Calculated properties

* CuIn3Sb2Te2 (space group P-4m2), -1% uniaxial strain along [100]: PBEsol E_strain 0.486 meV per atom, axial stress under uniaxial loading (tensile positive) -0.521 GPa
* IrPt2Al2 (space group P-3m1): r2SCAN+rVV10 density of electronic states g(E) within roughly 0.2 eV on either side of the Fermi level 0.230 states/eV per atom
* scandium tin telluride (ScSnTe) (space group P4/nmm, tetragonal), +0.5% (001) biaxial strain: r2SCAN (remark: without LO-TO splitting) highest phonon wavenumber at q = 0 (without LO–TO splitting) 186 1/cm
* BaTeBr (space group Immm): WC (remark: doubtful: it includes the strain energy of another functional's geometry) formation energy -1.8 eV/atom